{"compound": "wurtzite AlN with Hf on 6.25% of the cation sites and compensating vacancies on 2.08% of the cation sites", "system": "stress-free, one quasi-random Al44Hf3N48 cell", "method": "DFT-PBEsol", "remark": "the same calculation in HSE06 missed its lab check", "calculated energy gap (counting any defect levels) [eV]": 2.54}